First-principles data

BLYP run on ordered Zr0.5Ti0.5N (P4mm, #99) finished: N(E) within ~0.4 eV of EF = 0.410 states/eV per atom
r2SCAN run on Pd2Zn3 (R-3m), Hg substituting for Zn (next to 6 Pd and 8 Zn), 1 in 21 finished: substitutional energy = 1.00 eV
HSE06 run on MoWOsTe4 (P-1, #2) finished: calculated density = 9.081 g/cm3, mean nearest-neighbour distance = 2.667 Å, lattice parameter a = 7.063 Å, lattice constant b = 7.103 Å, c-axis length = 7.203 Å, mean bond length at the Mo site for 9-fold coordination = 2.736 Å
PBEsol+U run on BaSrUNiO6 (F-43m) finished: calculated electronic band gap = 1.44 eV
r2SCAN run on ScPtAgZn (110) surface (F-43m, #216), t_film = 11.3 Å finished: E_vac − EF = 4.11 eV
MACE-MPA-0 (machine-learned potential) run on D019 MoIr3 finished: formation energy from the elements = -0.32 eV/atom
LDA run on Cu2Ni3Ge2 (R-3m, #166), neutral H interstitial defect (H_i), 28-atom supercell, referenced to the pure elements (remark: doubtful: it includes the strain energy of another functional's geometry) finished: formation enthalpy = -0.05 eV
HSE06 run on Ta5Mo3 (110) surface (P4/mmm, #123), t_film = 6.8 Å finished: calculated electronic band gap = 0.00 eV